Computed values

alpha-Al2O3 in R-3c, Cl on O's site next to N on O's site, charge +1, spin 1/2, about C1 symmetry, nucleus: Al with 4 O at 1.75 to 2.13 Å, 1 N at 2.02 Å and 1 Cl at 2.15 Å, 2.02 Å from the atom with the most spin by r2SCAN on HSE06 geometries => quadrupole coupling eQVzz/h of ²⁷Al 7.68 MHz, net spin on the atom (in its Voronoi cell) 0.007 electrons
B3-type GaN with cation-site occupancies of 12.5% Ca and 12.5% Ge, 0 GPa, Ga36Ca6Ge6N48 quasirandom supercell, single configuration by PBEsol (remark: not checked against measurements) => energy relative to the wurtzite phase 2.1 meV per formula unit
(101) surface of α-cristobalite SiO2 with 4.9 Q³ silanols per nm², reaction Mg-O-H* + Ti(OMe)4 → Mg-O-Ti(OMe)3* + MeOH (next cycle's ligand exchange; following O-H* + MgCp2 → O-Mg(C5H5)* + CpH and then O-Mg(C5H5)* + H2O → O-Mg(OH)* + CpH; the grafted Mg is bonded to two O and one OH of the surface), calculated in a cell of 1.63 square nanometers by RPBE//r2SCAN+rVV10 (remark: r2SCAN+rVV10 missed its lab check on barriers; the starting surface has a lower form) => activation barrier (from the adsorbed state) 0.72 eV, transition-state energy (relative to the separated reactants) -0.07 eV, reverse barrier (from the adsorbed products) 0.41 eV, overall barrier (largest rise from any state to a later one, desorption included) 0.72 eV
A-lanthanum oxide, Ni replacing La, charge -2, spin 1/2, about C1 symmetry, nucleus: O with 4 La at 2.32 to 2.69 Å, 3.36 Å from the atom with the most spin by PBEsol on HSE06 geometries => isotropic ¹⁷O hyperfine coupling a -3.54 MHz, axial ¹⁷O hyperfine coupling b (A∥ = a + 2b) -2.38 MHz, quadrupole coupling eQVzz/h of ¹⁷O -1.47 MHz, net spin on the atom (in its Voronoi cell) 0.017 electrons
second intermediate along the reaction coordinate for Hf–O cleavage by HF2⁻ in water (HfO2 modeled as a HfF3-OHf(OH)3 cluster), 3 further explicit waters, etchant at 1 mol/L, a path on which the metal first binds the new group; at this point: with the bond whole and a new group other than water on the metal by B3LYP-D4/C-PCM => Hf-O distance (bond to the leaving group) 2.184 Å
rutile SnO2 in P42/mnm, Sc on Sn's site, in its lowest form at each charge by HSE06 (remark: not checked against measurements) => relaxation volume (charge -1, Fermi level at the valence band top) 2.4 Å³, relaxation volume (charge -1, Fermi level at the conduction band bottom) -6.4 Å³, slope of the formation energy with tensile biaxial strain in the (001) plane (charge -1, Fermi level at the valence band top) -43 meV/%, slope of the formation energy with tensile strain under uniaxial stress along [100] (charge -1, Fermi level at the valence band top) -9 meV/%
the reaction Ru(chd)(CO)3* → Ru(cyclo[CH2CHCHCHCHCH])(CO)3* + H* on Ru(10-15) precovered with 5.9 O per nm², 1.69 nm² cell, chd: 1,3-cyclohexadiene by optB88-vdW//rev-vdW-DF2 (remark: the same calculation in rev-vdW-DF2 missed its lab check on clean surfaces' barriers; a ligand is bound by another atom than usual; the layer rearranges into a higher form than its reference, and a lower one may exist; an adsorbed state may be short-lived; the search may have missed a lower arrangement of the layer) => activation barrier from the adsorbed reactant 1.38 eV
the reaction Sc(Me-amd)3* → Sc(CH3NC(CH3)NCH2)(Me-amd)2* + H* on Al/Sc-terminated Al3Sc(111) precovered with 15.3 Al per nm², 2.03 nm² cell, Me-amd: N,N'-dimethylacetamidinate by rev-vdW-DF2 (remark: this method missed its lab check on clean surfaces' barriers; the surface itself rearranges; the layer rearranges into a higher form than its reference, and a lower one may exist) => activation barrier from the adsorbed reactant 1.60 eV, energy of the transition state relative to the gas-phase reactant -1.49 eV
ordered Hf0.5Zr0.5O2 in Pc, #7, oxygen divacancy (v_O–v_O), on the O site with 2 Hf + 2 Zr neighbours at a mean 2.19 Å and the O site with 2 Hf + 2 Zr neighbours at a mean 2.19 Å, net spin 1 μB at charge +1 and 0 μB at charge 0, metastable configuration at charge +1 by HISS (remark: such values missed their lab check) => vertical emission energy if radiative (electron capture at charge +1) 1.09 eV, vertical photoionization energy (electron release from charge 0) 2.75 eV
an O vacancy near the interface of HfO2 on GaN(0001), 2.1 Å into the amorphous HfO2 from interface 2, the N face, (000-1), of GaN against HfO2, at a site bonded to 3 Hf by r2SCAN (remark: one site in one model; the same calculation in HSE06 missed its lab check) => transition level above valence band of GaN (+1/0) 2.36 eV
In-Ga-Zn oxide (amorphous, 4:1:1 metal atomic ratio), In atom (bonded to 6 O; 3.96 Å from the defect) at interstitial H (charge +1; as a hydroxyl; nearest metals Zn at 2.5 Å, In at 2.6 Å, In at 2.6 Å, In at 3.3 Å and Zn at 3.4 Å) by r2SCAN (remark: not checked against measurements; a learned potential made the glass; without the cell's charged background, about 0.2 eV higher per unit of positive charge; with the core hole its sign may differ) => initial-state In 1s binding-energy shift (relative to its element's mean in the defect-free film) 0.00 eV, initial-state In 1s binding-energy shift (relative to the same atom without the defect) 0.05 eV
non-crystalline In-Zn oxide of metal composition In:Zn = 1:5, Zn atom (bonded to 4 O; 3.09 Å from the defect) at interstitial H (charge +1; as a hydroxyl; nearest metals Zn at 2.2 Å, Zn at 2.3 Å, Zn at 2.5 Å, Zn at 2.8 Å and Zn at 2.9 Å) by HSE06 on r2SCAN geometries (remark: such values missed their lab check; a learned potential made the glass) => quadrupole coupling C_Q of ⁶⁷Zn 23.2 MHz
(111)-oriented bixbyite Y2O3 with a hydroxylated surface (bridging OH: 3.1 nm⁻²), band of the umbrella of CH3 bonded to Si (3 modes per cell) at the reacting site after the step O-H* + SiMe3(NMe2) → O-SiMe3* + HNMe2, cell covering 1.9 square nanometres by r2SCAN+rVV10 (remark: not checked against measurements; the product may have lower forms) => infrared intensity (per cell, field normal to the surface) 22 km/mol
4H-SiC in P63mc, Cl on C's site next to P on Si's site, in its lowest form at each charge by r2SCAN (remark: not checked against measurements) => relaxation volume (charge +1, Fermi level at the valence band top) 11.6 Å³, relaxation volume (charge +1, Fermi level at the conduction band bottom) 12.0 Å³, slope of the formation energy with tensile biaxial strain in the (001) plane (charge +1, Fermi level at the valence band top) -266 meV/%, slope of the formation energy with tensile strain under uniaxial stress along [100] (charge +1, Fermi level at the valence band top, minimum over orientations) -114 meV/%, slope of the formation energy with tensile strain under uniaxial stress along [100] (charge +1, Fermi level at the valence band top, maximum over orientations) -91 meV/%
silicon-rich amorphous SiN:H network in which H makes up 13% of the atoms (Si52N56H16 cell), reaction Si-N + HCl → Si-Cl + H-N of one molecule with one Si-N bond, one bond chosen as representative, 1.71 Å long, coordination 4 N at the attacked Si and 3 Si at the leaving N, angles to the bond at that N 105° and 117° by rev-vdW-DF2 on r2SCAN+rVV10 geometries (remark: not checked against measurements; the glass is a bond-switching model) => energy of the molecule beside the bond before it reacts (relative to the free gas and the empty glass) -0.01 eV
aqueous [Hg(C5H7O2)(OH)(H2O)], T-shaped, singlet, ligand bound by 1 C; ligand, in any protonation state: acetylacetonate by ωB97M-V/SMD//B3LYP-D4 with 12 explicit outer waters => total intrinsic atomic orbital charge on the outer waters -0.14 e
O vacancy with 2 Y substituting for 2 adjacent Hf near the monoclinic HfO2(001)/amorphous SiO2 interface, located in the monoclinic-phase HfO2, 0.2 Å off interface #1 by HISS (remark: one site in one model; the defect moves or rebonds away from this site; a hybrid's energy for a metal is a doubtful reference; not checked against measurements) => passivation reaction energy (negative if exothermic) exchanging atoms with hcp Y and hcp Hf (Fermi level at mid-gap of monoclinic HfO2) 1.15 eV
Pt(001)/P4mm-BaTiO3(001)/Pt(001) junction in short circuit, 17 cation planes (TiO2 termination), fcc Pt in-plane strained to match the film, abrupt single-domain, top-side terminal cations entirely replaced by Nb, P up with the top interface on its head side by PBEsol on r2SCAN+rVV10 geometries (remark: the same calculation in HSE06 missed its lab check; a band edge may be pinned at the Fermi level) => electron barrier (interface that the polarization points away from) 0.29 eV, electron barrier (interface that the polarization points toward) 0.50 eV, hole barrier (interface that the polarization points away from) 1.54 eV, hole barrier (interface that the polarization points toward) 1.33 eV
clean p(2×2)-reconstructed Si0.5Ge0.5(100) surface with asymmetric dimers, F atom (in F3Si; bonded to Si; one of 3 alike) of reacted SiF4 (split into F3Si (on Ge) and F (on Si)), areal coverage of 0.82 per square nanometer by PBEsol ΔSCF on r2SCAN+rVV10 geometries (remark: its lab check passed, but had no case like this; one random arrangement of the alloy; other products may be lower) => core-level F 1s binding energy (from the vacuum level of the adsorbate-free surface, calibrated to one measured line) 691.56 eV
a single Nb adatom at an A step (with a square microfacet) of Ag(111) by PBEsol (remark: the same calculation in r2SCAN+rVV10 missed its lab check on barriers; the adatom is metastable, as it's lower once it enters or rearranges the surface) => hopping barrier on the upper terrace 0.036 eV, hopping barrier along the step's foot 0.401 eV, barrier for descending the step by a hop, from its upper edge 0.802 eV, Ehrlich-Schwoebel barrier by a hop (descent saddle less terrace saddle) 0.811 eV, barrier for descending the step by exchange, from its upper edge 0.075 eV, Ehrlich-Schwoebel barrier by exchange (descent saddle less terrace saddle) 0.084 eV
In-Ga-Zn oxide (amorphous, 5:1:3 metal atomic ratio), O atom (bonded to 2 In and 2 Zn; 3.28 Å from the defect) at an O vacancy (charge 0; the missing O was bonded to 1 In, 1 Ga and 1 Zn; nearest metals Ga at 1.4 Å, Zn at 1.6 Å, In at 2.1 Å, Zn at 3.3 Å and Zn at 3.4 Å) by r2SCAN (remark: not checked against measurements; a learned potential made the glass; with the core hole its sign may differ) => initial-state O 1s binding-energy shift (relative to its element's mean in the defect-free film) 0.23 eV, initial-state O 1s binding-energy shift (relative to the same atom without the defect) -0.05 eV
the third transition state in the aqueous cleavage of the Si-N bond of Si(NH2)(OH)2-NH2 (a cluster model of silicon nitride) by two HF, 3 further explicit waters, etchant at 1 mol/L, its parts already together, associative path; at this point: Si-F forms by ωB97M-V/SMD//B3LYP-D4 => Si-N Wiberg bond order (bond to the leaving group) 0.47, intrinsic atomic orbital charge on the central Si 1.89 e, intrinsic atomic orbital charge on the leaving N -0.76 e, Si-F Wiberg bond order (forming bond) 0.13
the reaction SiI3CH3* → SiI2CH3* + I* on Mo(110) by harmonic transition-state theory on optB88-vdW//rev-vdW-DF2 (remark: the same calculation in rev-vdW-DF2 missed its lab check on barriers; it probably has a faster way to split; no saddle, as the path falls straight to the products; a reactant or product has no intact minimum; further bonds break past the saddle) => log10 of the backward rate constant in s⁻¹ (300 °C, per site at unit coverages) -9.3
diamond cubic Si in Fd-3m, Ga on Si's site next to interstitial Mn, net spin 5 μB at charge +1 and 4 μB at charge 0 by DD-r2SCAN (remark: such barriers missed their lab check, and real ones can be far lower) => Marcus capture barrier (electron capture at charge +1) 0.29 eV, classical capture barrier from the configuration-coordinate curves (hole capture at charge 0) 1.43 eV, Marcus capture barrier (hole capture at charge 0) 1.65 eV